Q: What does PBE give for Ta3Co2Si2B (Cmcm)?
A: The density is 11.59 g/cm^3, the formation energy with respect to competing phases is 171 meV/atom, the cohesive energy is 6.80 eV atom⁻¹ and the density of states at the Fermi level is 0.40 per eV per atom.

Q: What does r2SCAN give for RbSrTiNbO6 (Pmn21)?
A: The density is 5.31 g/cm^3, the formation energy with respect to competing phases is 19 meV/atom and the cohesive energy is 6.14 eV atom⁻¹.

Task: estimate the r2SCAN result for tetragonal MgZrSi (P4/nmm).
Answer: density 4.29 g/cm^3, formation energy with respect to competing phases 142 meV/atom, cohesive energy 4.53 eV atom⁻¹ and density of states at the Fermi level 0.37 per eV per atom

Q: What does PBE give for monoclinic CsPbLuF6 (P21)?
A: The density is 6.00 g/cm^3 and the cohesive energy is 4.82 eV atom⁻¹.

Experiment gives LiPF6 (R-3) a density of 2.84 g/cm³.
Q: What does PBE give for LiPF6 (R-3)?
A: The density is 2.62 g/cm^3, the formation energy with respect to competing phases is -44 meV/atom and the cohesive energy is 4.23 eV atom⁻¹.

Q: What does r2SCAN give for hexagonal Ti5Ga3 (P63/mcm)?
A: The density is 5.66 g/cm^3, the formation energy with respect to competing phases is 26 meV/atom, the cohesive energy is 4.47 eV atom⁻¹ and the density of states at the Fermi level is 0.47 per eV per atom.

Task: estimate the r²SCAN+rVV10 result for hexagonal WTe (P63/m).
Answer: density 9.48 g/cm^3, formation energy with respect to competing phases 55 meV/atom, cohesive energy 5.48 eV atom⁻¹ and density of states at the Fermi level 0.55 per eV per atom

Task: estimate the r2SCAN result for trigonal LuScBe2Ga2 (P3m1).
Answer: density 6.47 g/cm^3, formation energy with respect to competing phases 8 meV/atom, cohesive energy 4.10 eV atom⁻¹ and density of states at the Fermi level 0.15 per eV per atom

Q: What does r2SCAN give for rhombohedral MgNbO3 (R32)?
A: The density is 5.02 g/cm^3, the formation energy with respect to competing phases is 92 meV/atom and the cohesive energy is 6.15 eV atom⁻¹.

When MnCl2 (C19, R-3m) is measured, the density is 2.977 g/cm³.
Task: estimate the r²SCAN+U result for orthorhombic manganese chloride (Pnnm).
Answer: density 3.06 g/cm^3 and formation energy with respect to competing phases 14 meV/atom

Q: What does r2SCAN give for monoclinic Mn2Rh4PtAlB2 (P2/m)?
A: The density is 10.07 g/cm^3, the formation energy with respect to competing phases is 30 meV/atom, the cohesive energy is 5.65 eV atom⁻¹ and the density of states at the Fermi level is 0.20 per eV per atom.

Task: estimate the r2SCAN result for trigonal Fe2Sc2Mo2O13 (P312).
Answer: density 3.78 g/cm^3, formation energy with respect to competing phases 89 meV/atom and cohesive energy 5.74 eV atom⁻¹

Task: estimate the r2SCAN result for tetragonal AgBSe2 (I-42d).
Answer: density 6.01 g/cm^3, formation energy with respect to competing phases 54 meV/atom and cohesive energy 3.66 eV atom⁻¹

Task: estimate the r2SCAN result for monoclinic La2CdO4 (C2/m).
Answer: density 6.13 g/cm^3, formation energy with respect to competing phases 41 meV/atom and cohesive energy 5.85 eV atom⁻¹

Q: What does r2SCAN give for monoclinic RhRu(PO4)2 (C2/m)?
A: The density is 5.06 g/cm^3, the formation energy with respect to competing phases is 29 meV/atom and the cohesive energy is 5.16 eV atom⁻¹.

Task: estimate the r2SCAN result for hexagonal Pr3MgAu5 (P63/mcm).
Answer: density 11.07 g/cm^3, formation energy with respect to competing phases 55 meV/atom and density of states at the Fermi level 0.52 per eV per atom